DFT results

perovskite FeTiO3 (space group Pnma); r2SCAN+U; net moment 0.00 μB/atom
Cs3Ag3As2 (space group R-3m); r2SCAN; energy of formation -0.45 eV/atom
rhombohedral tellurium hexafluoride (space group No. 148); diffusion Monte Carlo on cohesion (with LDA's fixed nodes, against r2SCAN+rVV10); correction by diffusion Monte Carlo to the cohesive energy -0.32 eV per atom
orthorhombic lead hexafluorozirconate (space group No. 67); derived from the RPA on formation and cohesion (on r2SCAN's orbitals); formation energy per F atom by the RPA -4.50 eV